When Li2NiSi3 [P6_3/mmc] (metal: Li) is calculated with DFT-r2SCAN, the lower limit of the electrochemical stability window vs. Li is 0.34 V, the Li capacity of the first reduction step is 256 mAh/g, the oxidative stability limit versus lithium is 0.48 V and the specific capacity for lithium removal in the first oxidation step is 171 mAh/g.
When Ni3In2Se2 shandite (metal: Li) is calculated with DFT-r2SCAN, the lower limit of the electrochemical stability window vs. Li is 1.92 V and the Li capacity of the first reduction step is 48 mAh/g.